Calculated properties

Task: estimate the HSE06 result for N_Si–H complex near the SiO2/Si(001) interface (model 2) (8.3 Å deep in Si, measured from interface 1) (remark: one site in one model; this method missed its lab check).
Answer: isotropic hyperfine coupling constant A_iso of the 29Si nucleus with the most spin density, charge state +1 -96.5 MHz